HgTe2Zn in I-42d, #122 by HLE16 -> computed largest energy gap near the Fermi level 0.830 eV, computed energy gap between occupied and unoccupied states 0.830 eV